| crystal | symmetry | theory | density of states within about 0.2 eV of the Fermi level [states/eV per atom] |
|---|---|---|---|
| ScPdGa | P-62m | WC | 0.685 |